HSE06 gives Hf on In's site next to Zn on Ga's site in InGaZnO4 in P2/m (Ga and Zn ordered in rows, charge +1, spin 1/2, on the In site with 6 O at a mean 2.19 Å, about Cs symmetry, nucleus: O with 3 Zn at 1.97 to 1.98 Å and 1 Ga at 1.99 Å, 2.65 Å from the atom with the most spin) a principal ¹⁷O hyperfine value (smallest in size) of 2.52 MHz, a principal ¹⁷O hyperfine value (middle in size) of 2.53 MHz, a principal ¹⁷O hyperfine value (largest in size) of -29.5 MHz and a core-polarization part of the isotropic ¹⁷O hyperfine coupling of 8.91 MHz. HSE06 predicts that strontium at the hafnium position neighboring tantalum at the hafnium position (Sr_Hf–Ta_Hf) in hafnium zirconate (HfZrO4) in Pc (polar orthorhombic phase, Hf and Zr in alternate (001) planes, charge 0, spin 1/2, about C1 symmetry, nucleus: O with 1 Hf at 2.08 Å, 1 O at 2.08 Å, 1 Zr at 2.10 Å and 1 Sr at 2.33 Å, with the most spin) (remark: this charge is never the stable one) has a principal ¹⁷O hyperfine value (smallest in size) of 40.6 MHz, a principal ¹⁷O hyperfine value (middle in size) of 41.7 MHz, a principal ¹⁷O hyperfine value (largest in size) of -248 MHz and a core-polarization part of the isotropic ¹⁷O hyperfine coupling of 82.8 MHz. HSE06 predicts that vanadium at the titanium position in anatase titanium(IV) oxide (charge 0, spin 1/2, about Cs symmetry, nucleus: O with 1 V at 1.77 Å and 2 Ti at 2.05 to 2.07 Å, 1.77 Å from the atom with the most spin) has a principal ¹⁷O hyperfine value (smallest in size) of 4.72 MHz, a principal ¹⁷O hyperfine value (middle in size) of 7.81 MHz, a principal ¹⁷O hyperfine value (largest in size) of 11.6 MHz and a core-polarization part of the isotropic ¹⁷O hyperfine coupling of -6.62 MHz. HSE06 predicts that F on O's site next to Zr on Hf's site in HfO2 in Pca21 (charge 0, spin 1/2, on the O site with 3 Hf at a mean 2.10 Å, about C1 symmetry, nucleus: O with 2 Hf at 2.01 to 2.09 Å and 1 Zr at 2.20 Å, 2.2 Å from the atom with the most spin) (remark: the electron may be partly the host's own) has a principal ¹⁷O hyperfine value (smallest in size) of 0.30 MHz, a principal ¹⁷O hyperfine value (middle in size) of 0.79 MHz, a principal ¹⁷O hyperfine value (largest in size) of -13.0 MHz and a core-polarization part of the isotropic ¹⁷O hyperfine coupling of 2.77 MHz. HSE06 gives Sr on Zr's site next to a vacancy of O in monoclinic ZrO2 in P21/c (charge +1, spin 1/2, on the O site with 3 Zr at a mean 2.09 Å, about C1 symmetry, nucleus: O with 3 Zr at 2.17 to 2.34 Å and 1 O at 2.24 Å, with the most spin) (remark: this charge is never the stable one) a principal ¹⁷O hyperfine value (smallest in size) of 69.8 MHz, a principal ¹⁷O hyperfine value (middle in size) of 70.2 MHz, a principal ¹⁷O hyperfine value (largest in size) of -269 MHz and a core-polarization part of the isotropic ¹⁷O hyperfine coupling of 97.0 MHz. HSE06 predicts that calcium at the gallium position neighboring nitrogen at the oxygen position (Ca_Ga–N_O) in beta-gallium sesquioxide in C2/m (charge +3, spin 1/2, on the O site with 3 Ga at a mean 1.91 Å and the Ga site with 6 O at a mean 2.00 Å, about C1 symmetry, nucleus: O with 1 N at 1.36 Å and 2 Ga at 2.02 to 2.15 Å, 1.36 Å from the atom with the most spin) has a principal ¹⁷O hyperfine value (smallest in size) of 5.00 MHz, a principal ¹⁷O hyperfine value (middle in size) of 7.63 MHz, a principal ¹⁷O hyperfine value (largest in size) of -62.9 MHz and a core-polarization part of the isotropic ¹⁷O hyperfine coupling of 16.4 MHz. HSE06 gives aluminum at the silicon position neighboring titanium at the hafnium position (Al_Si–Ti_Hf) in hafnon (hafnium(IV) silicate) (charge +1, spin 1, about C1 symmetry, nucleus: O with 1 Si at 1.62 Å and 2 Hf at 2.11 to 2.35 Å, 2.71 Å from the atom with the most spin) a principal ¹⁷O hyperfine value (smallest in size) of 0.58 MHz, a principal ¹⁷O hyperfine value (middle in size) of 0.64 MHz, a principal ¹⁷O hyperfine value (largest in size) of -11.8 MHz and a core-polarization part of the isotropic ¹⁷O hyperfine coupling of 3.28 MHz. HSE06 gives B on Si's site next to S on O's site in alpha-quartz SiO2 in P3221 (charge +2, spin 1/2, about C1 symmetry, nucleus: O with 2 Si at 1.60 to 1.65 Å, 2.97 Å from the atom with the most spin) a principal ¹⁷O hyperfine value (smallest in size) of -7.31 MHz, a principal ¹⁷O hyperfine value (middle in size) of -7.46 MHz, a principal ¹⁷O hyperfine value (largest in size) of -13.4 MHz and a core-polarization part of the isotropic ¹⁷O hyperfine coupling of 1.17 MHz. HSE06 gives Hf on Al's site next to Mg on Al's site in θ-Al2O3 in C2/m (charge +1, spin 1/2, on the Al site with 6 O at a mean 1.93 Å and the Al site with 6 O at a mean 1.93 Å, about C1 symmetry, nucleus: O with 2 Al at 1.83 to 1.96 Å and 1 Mg at 2.08 Å, with the most spin) (remark: HSE06, which gave the structure, may spread the hole too far) a principal ¹⁷O hyperfine value (smallest in size) of 69.5 MHz, a principal ¹⁷O hyperfine value (middle in size) of 70.0 MHz, a principal ¹⁷O hyperfine value (largest in size) of -288 MHz and a core-polarization part of the isotropic ¹⁷O hyperfine coupling of 100 MHz. HSE06 gives platinum at the germanium position (Pt_Ge) in rutile germanium(IV) oxide in P4_2/mnm (charge +1, spin 1/2, about D2h symmetry, nucleus: O with 2 Ge at 1.88 to 1.93 Å and 1 Pt at 1.95 Å, 1.95 Å from the atom with the most spin, mean of 4 alike) a principal ¹⁷O hyperfine value (smallest in size) of 3.45 MHz, a principal ¹⁷O hyperfine value (middle in size) of 4.18 MHz, a principal ¹⁷O hyperfine value (largest in size) of -24.1 MHz and a core-polarization part of the isotropic ¹⁷O hyperfine coupling of 7.21 MHz. HSE06 gives iridium at the zinc position (Ir_Zn) in B4 zinc monoxide (charge +1, spin 1, about Cs symmetry, nucleus: O with 3 Zn at 1.96 to 1.99 Å and 1 Ir at 2.14 Å, 2.14 Å from the atom with the most spin) a principal ¹⁷O hyperfine value (smallest in size) of -35.7 MHz, a principal ¹⁷O hyperfine value (middle in size) of -48.0 MHz, a principal ¹⁷O hyperfine value (largest in size) of -68.9 MHz and a core-polarization part of the isotropic ¹⁷O hyperfine coupling of 12.1 MHz. HSE06 gives nitrogen at the oxygen position (N_O) in bixbyite diindium trioxide (charge +2, spin 1/2, about C1 symmetry, nucleus: O with 4 In at 2.16 to 2.23 Å, 2.71 Å from the atom with the most spin) a principal ¹⁷O hyperfine value (smallest in size) of -7.42 MHz, a principal ¹⁷O hyperfine value (middle in size) of -7.89 MHz, a principal ¹⁷O hyperfine value (largest in size) of -31.1 MHz and a core-polarization part of the isotropic ¹⁷O hyperfine coupling of 6.29 MHz. HSE06 predicts that nitrogen at the oxygen position neighboring hydrogen in an interstitial position (N_O–H_i) in cubic yttrium sesquioxide in Ia-3 (charge -1, spin 1/2, about C1 symmetry, nucleus: O with 4 Y at 2.21 to 2.28 Å, 4.42 Å from the atom with the most spin) (remark: this charge is never the stable one) has a principal ¹⁷O hyperfine value (smallest in size) of -11.3 MHz, a principal ¹⁷O hyperfine value (middle in size) of -11.7 MHz, a principal ¹⁷O hyperfine value (largest in size) of -21.9 MHz and a core-polarization part of the isotropic ¹⁷O hyperfine coupling of 2.15 MHz. HSE06 predicts that Cr on La's site in hexagonal La2O3 in P-3m1 (charge -1, spin 2, about C1 symmetry, nucleus: O with 1 Cr at 2.05 Å and 3 La at 2.36 to 2.38 Å, 2.05 Å from the atom with the most spin) has a principal ¹⁷O hyperfine value (smallest in size) of -0.15 MHz, a principal ¹⁷O hyperfine value (middle in size) of 1.02 MHz, a principal ¹⁷O hyperfine value (largest in size) of 3.22 MHz and a core-polarization part of the isotropic ¹⁷O hyperfine coupling of 0.05 MHz. HSE06 gives ruthenium at the titanium position (Ru_Ti) in antiferrodistortive strontium titanium trioxide (charge -1, spin 1/2, about C4h symmetry, nucleus: O with 2 Ti at 1.93 to 1.99 Å and 2 Sr at 2.67 to 2.68 Å, 4.47 Å from the atom with the most spin, mean of 4 alike) (remark: some of the distortion may be the host's own) a principal ¹⁷O hyperfine value (smallest in size) of 0.07 MHz, a principal ¹⁷O hyperfine value (middle in size) of 0.09 MHz, a principal ¹⁷O hyperfine value (largest in size) of -1.61 MHz and a core-polarization part of the isotropic ¹⁷O hyperfine coupling of 0.34 MHz. HSE06 gives cobalt at the tin position (Co_Sn) in rutile tin(IV) oxide (charge -1, spin 2, about D2h symmetry, nucleus: O with 1 Co at 2.01 Å and 2 Sn at 2.05 Å, 2.01 Å from the atom with the most spin, mean of 2 alike) a principal ¹⁷O hyperfine value (smallest in size) of -13.6 MHz, a principal ¹⁷O hyperfine value (middle in size) of -16.4 MHz, a principal ¹⁷O hyperfine value (largest in size) of -25.0 MHz and a core-polarization part of the isotropic ¹⁷O hyperfine coupling of 3.99 MHz. HSE06 gives Os on Mg's site in MgO in Fm-3m (charge +2, spin 1, about D4h symmetry, nucleus: O with 6 Mg at 2.05 to 2.13 Å, 4.68 Å from the atom with the most spin, mean of 16 alike) a principal ¹⁷O hyperfine value (smallest in size) of -0.01 MHz, a principal ¹⁷O hyperfine value (middle in size) of -0.03 MHz, a principal ¹⁷O hyperfine value (largest in size) of -0.58 MHz and a core-polarization part of the isotropic ¹⁷O hyperfine coupling of 0.07 MHz. HSE06 gives yttrium at the zirconium position neighboring a vacancy on the oxygen sublattice (Y_Zr–V_O) in zircon-type ZrSiO4 (charge 0, spin 1/2, about Cs symmetry, nucleus: O with 1 Si at 1.61 Å and 2 Zr at 2.15 to 2.30 Å, 1.61 Å from the atom with the most spin, mean of 2 alike) (remark: this charge is never the stable one) a principal ¹⁷O hyperfine value (smallest in size) of -21.3 MHz, a principal ¹⁷O hyperfine value (middle in size) of -21.9 MHz, a principal ¹⁷O hyperfine value (largest in size) of -50.3 MHz and a core-polarization part of the isotropic ¹⁷O hyperfine coupling of 7.33 MHz.